Al2 La4 Zn1 (R-3m); r2SCAN meta-GGA; partial DOS of La 5d states at E_F per eV and La atom 1.16; partial DOS of La 4f states at E_F per eV and La atom 0.083; partial DOS of Zn 3d states at E_F per eV and Zn atom 0.011; partial DOS of Al 3p states at E_F per eV and Al atom 0.57
AgSc2Se4 (Fd-3m); r2SCAN+rVV10; computed VBM–CBM gap 0.00 eV
Pt1 Rh1 (I4_1/amd); r2SCAN meta-GGA; mean Bader basin volume V_Bader of Rh 13.5 Å3; mean Bader basin volume V_Bader of Pt 15.5 Å3
Hf6 N1 O1 (P-31c); r2SCAN meta-GGA (remark: metallic, and in good metals electrons carry most of the heat); K/G 1.89; longitudinal sound velocity 4.53 km s⁻¹; S-wave velocity V_S 2.52 km s⁻¹; average acoustic velocity 2.81 km s⁻¹; characteristic Debye temperature Θ 324 K; minimum phonon thermal conductivity 0.80 W/(m·K)
Ca2Pt2ZnIn3 (Cm); r2SCAN meta-GGA; color coordinate L* 76; a* value 5; CIE 1976 b* coordinate 1; CIELAB chroma C* 5
C15H18O5 (P2_1); r2SCAN+rVV10; carbon 2p occupation number per atom 2.7; DOS-weighted average of E − E_VBM over occupied C 2p states -5.05 eV; hydrogen 1s occupation number per atom 0.6; DOS-weighted average of E − E_VBM over occupied H 1s states -5.26 eV; oxygen 2p occupation number per atom 4.5; DOS-weighted average of E − E_VBM over occupied O 2p states -4.12 eV
Hf2 Pt3 Zn1 (P4mm); r2SCAN meta-GGA; interband ε_2 at 3 eV 16; interband ε_2 at 5 eV 16
Cr3 Cu2 Ni1 Se8 (R-3m); r2SCAN meta-GGA; mean Bader basin volume V_Bader of Cu 14.9 Å3; mean Bader basin volume V_Bader of Ni 11.0 Å3; mean Bader basin volume V_Bader of Cr 10.4 Å3; mean Bader basin volume V_Bader of Se 25.2 Å3
I8 K3 Li3 Mg1 (R-3m); r2SCAN+rVV10; mean Bader charge on potassium atoms 0.82 e; mean Bader charge on lithium atoms 0.91 e; mean Bader charge on magnesium atoms 1.68 e; mean Bader charge on iodine atoms -0.86 e
Ce1 Na2 S4 Ti1 (P2/m); r2SCAN meta-GGA; Drude plasma frequency 0.39 eV; r.m.s. Fermi speed 0.66 ×10⁵ m/s; product of electrical resistivity ρ and carrier mean free path λ 274 ×10⁻¹⁶ Ω m²; smallest intraband plasma frequency 0.30 eV; maximum Drude plasma frequency 0.48 eV; product of resistivity and electron mean free path along the most favourable axis 203 ×10⁻¹⁶ Ω m²
Al1 Er1 Ni1 (P-62m); r2SCAN meta-GGA; Ni–Al nearest-neighbor distance 2.50 angstrom; Er–Ni nearest-neighbor distance 2.81 angstrom
Al1 Ta2 Te4 (P2_1/c); r2SCAN+rVV10; occupied Te 5p band center relative to the Fermi level -3.01 eV